Computed values

AlN, complex formed by B incorporated on the Al sublattice and an interstitial H atom, overall spin moment 1 μB when the defect charge is 0, 0 μB when it is -1, metastable arrangement when it is -1; DD-r²SCAN + one-dimensional multiphonon theory with HSE06 coupling (remark: one charge is never the lowest (negative U); such values missed their lab check badly, and real capture can be far faster); σ<sub>n</sub> (direct multiphonon, 300 K, q = 0): 2e-14 cm²
MgO in Fm-3m, interstitial C, charge +4, no free-carrier scattering, 1e20 defects/cm³; r²SCAN + T-matrix and Boltzmann transport (remark: this method missed its lab check on dopants that give free carriers; the defect's scattering is probably a little low); κ<sub>lat</sub> at 300 K with defect-induced IFC changes alone (defect mass set to zero): 33.1 W/(m K)
α-Al<sub>2</sub>O<sub>3</sub>(0001) (hydroxylated, bridging OH: 15.3 nm⁻²), band of the bend of OH bonded to two Al (the highest in wavenumber of 3 such; 2 modes per cell) at the reacting site after the step Ru(dmbd)(CO)3 → Ru(dmbd)(CO)2* + CO (dmbd = 2,3-dimethylbutadiene), cell area 1.4 nm²; r²SCAN+rVV10 (remark: such values missed their lab check in r2SCAN+rVV10; the product may have lower forms); harmonic wavenumber of the lowest mode in the band: 921 1/cm; harmonic wavenumber of the highest mode in the band: 935 1/cm
anatase TiO2 in I41/amd, Zn migration by the interstitial mechanism, path: the lowest for long-range travel, charge +2; r2SCAN meta-GGA (remark: not checked against measurements); diffusion barrier: 0.65 eV; migration volume ΔV<sub>m</sub> = ∂E<sub>m</sub>/∂P: 2.2 Å^3; dE_m/dε for in-plane biaxial strain, (001) plane (ε > 0 in tension): 60 meV/%; lowest (signed) strain coefficient of the migration energy among orientations, under uniaxial tension along [100]: -56 meV/%; maximum strain derivative of the migration barrier over orientations, uniaxial stress along [100] (tensile strain positive): 105 meV/%
intermediate 1 in the scission of the Ge-O bond of GeO<sub>2</sub> (cluster model Ge(OH)<sub>3</sub>-OGe(OH)<sub>3</sub>) by the HF<sub>2</sub>⁻ anion in an aqueous medium, 1 further explicit water, etchant at 1 mol/L, associative path; at this point: adduct; B3LYP-D4/C-PCM; Ge–O_LG distance (LG: leaving group): 1.911 Å; Ge-F bond length (entering group): 1.865 Å; angle between the newly formed bond and the leaving-group bond: 179 °
MoS<sub>2</sub>, PKA on the S sublattice, 2H polytype, 3 Mo bonds, 150-atom cell, 0 K, lattice relaxed with r2SCAN+rVV10, recoil direction [0.7 0.3 -1 0.48], 31° from a bond, straight path passing 0.8 Å from the S atom 4.4 Å ahead, single trajectory, initial kinetic energy 51.4 eV; r2SCAN meta-GGA (remark: not checked against measurements); trajectory's peak potential energy above that of the defect-free crystal: 38.40 eV
amorphous InGaZnO4 of low density (4.75 g/cm³), In atom (bonded to 5 O; to 6 O without the defect; 2.41 Å from the defect) at an O vacancy with one H 4.3 Å away (charge +1; as H on metal; the missing O was bonded to 2 In and 1 Ga; the metals nearest to the vacant site are Ga at 1.9 Å, In at 2.4 Å, In at 2.9 Å, Zn at 3.3 Å and Zn at 4.0 Å); LAK on r²SCAN geometries (remark: such values missed their lab check, which had only other elements; a learned potential made the glass); C_Q(¹¹⁵In): 207 MHz
hydroxylated α-cristobalite SiO<sub>2</sub>(101) (single silanols, 4.9 OH/nm²), band of the Zr-O stretch of O bonded to Hf and Zr (mixed with the Hf-O stretch of O bonded to Hf and Zr; one mode per cell) at the reacting site after the step Hf-O-H* + ZrCl4 → Hf-O-ZrCl3* + HCl (earlier: HfCl4 binds at O-H and loses Cl as HCl, then H2O replaces the grafted group's Cl with OH, releasing HCl (three times)), cell area 1.6 nm²; rev-vdW-DF2 (remark: the product may have lower forms); average bond length for the stretching mode: 1.957 Å
ZnO, complex formed by Cu incorporated on the Zn sublattice and S incorporated on the O sublattice, charge +2, spin 1/2, about C1 symmetry, nucleus: O with 1 Cu at 1.82 Å and 3 Zn at 1.97 to 2.03 Å, 1.82 Å from the atom with the most spin, mean of 2 alike; r²SCAN on HSE06 geometries (remark: in a test radical the isotropic part was over 25% off the all-electron value); Fermi contact hyperfine coupling a<sub>iso</sub> of ¹⁷O: -19.5 MHz; anisotropic ¹⁷O hyperfine coupling constant b (A∥ = a + 2b): -16.0 MHz
beta-Ga2O3 in C2/m, Hg on Ga's site, charge +1, spin 1, on the Ga site with 6 O at a mean 2.00 Å, about Cs symmetry, nucleus: O with 3 Ga at 1.89 to 2.13 Å and 1 Hg at 2.14 Å, 2.14 Å from the atom with the most spin; HSE06 hybrid DFT; Fermi contact hyperfine coupling a<sub>iso</sub> of ¹⁷O: -24.3 MHz; anisotropic ¹⁷O hyperfine coupling constant b (A∥ = a + 2b): -23.3 MHz; C<sub>Q</sub>(¹⁷O): -4.59 MHz; η<sub>Q</sub>: 0.75; atomic spin population (Voronoi partitioning): 0.271 electrons; s-projected spin magnetization within the atom's PAW sphere: 0.008 electrons
a-In-Zn-O (In:Zn = 1:5) containing an O_i defect, site that relaxes to a peroxide ion in charge state 0, with one O bonded to two In at 2.16 and 2.21 Å and the second O to two Zn at 1.97 and 2.00 Å; r2SCAN meta-GGA (remark: a learned potential made the glass; not checked against measurements, and a related check on crystals missed; one site in one model; includes a lasting rearrangement of the glass); transition level (-2/0) above E<sub>v</sub>: 0.10 eV
additional H atom in a-Ti<sub>47</sub>N<sub>33</sub>O<sub>20</sub>, single cell, lowest-energy site, Ti neighbors at 2.00, 2.00, 2.02 and 2.40 Å, no ZPE; r2SCAN meta-GGA (remark: not checked against measurements; a learned potential made the glass); ΔE<sub>sol</sub> per atom from H<sub>2</sub>(g) at the lowest-energy site: -0.66 eV